Computed values

With r2SCAN with semicore states, we obtain for an In atom (bonded to 5 O at 2.04 to 2.21 Å) in a-InGaZnO (In:Ga:Zn = 3:1:2) (defect-free, melt-quenched sample 6) (remark: such values missed their lab check, which had only other elements; a learned potential made the glass) a nuclear quadrupole interaction constant C_Q(¹¹⁵In) of -363 MHz. Calculations on the reaction aniline → C6H6N* + H* (by C-H scission) on Mo(110) (clean surface) (cell footprint 1.12 nm², gas pressure set to 10 Pa) with transition-state theory on r2SCAN+rVV10 (remark: this method missed its lab check on sticking probabilities; with estimated vibrations) yield a log10(A / s⁻¹) for the reaction from the adsorbed state at 250 °C of 13.4 and a log10 of the forward rate constant from the adsorbed state (s⁻¹) at 250 °C of 5.7.